According to PBEsol, a neutral sulfur-on-tin antisite (S_Sn) in Ni3SnS2Se2 [C2, monoclinic] (32-atom cell) has an average DOS within approximately ±0.4 eV of the Fermi level of 0.731 states/eV per atom.
At the r2SCAN+SOC level, Nb3Mo4 [R3m] shows an average DOS within approximately ±0.4 eV of the Fermi level of 0.547 states/eV per atom.
According to MS-PBEl, tin replacing indium (Sn_In) (site 1 of 2) in Al4In2N3P3 [P1, triclinic] (1 in 4) has an average DOS within approximately ±0.4 eV of the Fermi level of 0.131 states/eV per atom.
At the HSE06 level, a neutral vacancy on the sulfur sublattice (V_S) (site 2 of 8) in SnMo2WS8 [P3m1, trigonal] (36-atom cell) shows an average DOS within approximately ±0.4 eV of the Fermi level of 0.073 states/eV per atom.
At the HSE06 level, NbPtCu [P-6m2] shows an average DOS within approximately ±0.4 eV of the Fermi level of 0.517 states/eV per atom.
At the r2SCAN+rVV10 level, NbFeIrNi [Pmmm] shows an average DOS within approximately ±0.4 eV of the Fermi level of 0.471 states/eV per atom, an electron spin polarization in an energy window around EF of -42.33 % and a largest single-site spin moment (m_max) of 2.458 μ_B.
According to GFN1-xTB (tight binding), 2H-niobium diselenide has an average DOS within approximately ±0.4 eV of the Fermi level of 1.127 states/eV per atom.
According to HSE06, copper replacing magnesium (Cu_Mg) in MgCaBa [I4mm, tetragonal] (1 in 9) has an average DOS within approximately ±0.4 eV of the Fermi level of 0.901 states/eV per atom.
According to r2SCAN+SOC, Hg5InCa10 [Cmme, orthorhombic] (far pair) has an average DOS within approximately ±0.4 eV of the Fermi level of 0.799 states/eV per atom.
At the HSE06 level, cobalt replacing copper (Co_Cu) in CuAuSi [F-43m, cubic] (1 in 8) shows an average DOS within approximately ±0.4 eV of the Fermi level of 0.322 states/eV per atom.
At the r2SCAN level, a neutral vacancy on the sulfur sublattice (V_S) (3-fold site) in Hf4CaS8 [R-3m, rhombohedral] (26-atom cell) shows an average DOS within approximately ±0.4 eV of the Fermi level of 0.409 states/eV per atom.
At the r2SCAN+D3(BJ) level, a neutral Ga interstitial in Ta6Ga5 [P63/mmc] (44-atom cell) shows an average DOS within approximately ±0.4 eV of the Fermi level of 0.338 states/eV per atom.